DFT results

Formula & Symmetry & System & Method & Calculated band gap [eV] & experiment \\
\hline
Ag1 Au1 Zr4 & P4/mmm, No. 123 & - & PBEsol & 0.00 & - \\
tetragonal CaTiO3 & I4/mcm & - & HSE06 & 3.82 & CaTiO3 (orthorhombic, Pnma): band gap 3.6 eV \\
(101̄1) mu-Nb₆Ni₇ surface & - & film thickness 8.2 Å & HSE06 & 0.00 & - \\
K3RbCd2Cl4Br4 & Amm2 & - & MS1 & 3.33 & - \\
(100) Cu2 Ge1 Se1 Te2 surface & Imm2, No. 44 & film thickness 4.2 Å & HSE06 & 1.51 & - \\
(100) Ag1 Cu2 Mg1 surface & I4/mmm, No. 139 & film thickness 3.8 Å & HSE06 & 0.00 & - \\
Fe2Co4InGa & P4/mmm & - & r2SCAN+rVV10 & 0.00 & - \\
Br1 Li1 O2 Po1 & P2₁/m, No. 11 & - & HSE06 & 4.31 & - \\
In2AlAs3 & Cmc21 & - & N12-SX & 1.27 & - \\
Ca1 Cs2 S2 Se2 Zn2 & C2/m, No. 12 & - & WC & 2.04 & - \\
silicon monoselenide & Cmc2₁, No. 36 & atomically thin sheet, thickness of 3 layers & rVV10 & 0.58 & - \\
Bi1 Ga1 O4 & Cmmm, No. 65 & - & HSE12 & 1.24 & - \\